DFT results

Calculations on the vacancy–tungsten complex (V_O–W_Hf) in monoclinic hafnia (charge 0, spin 1, on the O site with 4 Hf at a mean 2.20 Å, about C1 symmetry, nucleus: O with 1 W at 2.16 Å and 3 Hf at 2.17 to 2.20 Å, 2.16 Å from the atom with the most spin) with HSE06 yield a net p spin on the atom (in its PAW sphere) of 0.008 electrons. Calculations on substitutional mercury on the zirconium site in baddeleyite (zirconium dioxide) (charge -1, spin 1/2, about C1 symmetry, nucleus: O with 3 Zr at 2.15 to 2.24 Å and 1 Hg at 2.32 Å, 2.66 Å from the atom with the most spin) with HSE06 (remark: this charge is never the stable one) yield a net p spin on the atom (in its PAW sphere) of 0.089 electrons. Calculations on Hf on Al's site next to Sc on Al's site in wurtzite AlN (P63mc) (charge 0, spin 1/2, about C1 symmetry, nucleus: N with 3 Al at 1.87 to 1.90 Å and 1 Hf at 2.09 Å, 4.88 Å from the atom with the most spin) with HSE06 yield a net p spin on the atom (in its PAW sphere) of 0.015 electrons. Calculations on the hydrogen–aluminum complex (H_i–Al_Zr) in ordered Hf0.5Zr0.5O2 (Pc) (polar orthorhombic phase, Hf and Zr in alternate (001) planes, charge +1, spin 1/2, about C1 symmetry, nucleus: O with 1 Al at 1.97 Å, 2 Hf at 2.16 to 2.27 Å and 1 Zr at 2.39 Å, 2.53 Å from the atom with the most spin) with HSE06 (remark: a lower, rearranged state exists) yield a net p spin on the atom (in its PAW sphere) of 0.017 electrons. Calculations on the lithium–beryllium complex (Li_Ga–Be_Ga) in beta-gallium(III) oxide (C2/m) (charge 0, spin 1/2, on the Ga site with 4 O at a mean 1.84 Å and the Ga site with 4 O at a mean 1.84 Å, about C1 symmetry, nucleus: O with 2 Ga at 1.87 to 1.96 Å and 1 Li at 1.93 Å, with the most spin) with HSE06 yield a net p spin on the atom (in its PAW sphere) of 0.544 electrons.